Computed values

At the SCAN level, Ba₃SrO₃ (R3m) (remark: doubtful: it includes the strain energy of another functional's geometry) shows an energy of mixing from Ba4O3 and Sr4O3 in the P-43m structure of 8.711 meV/atom.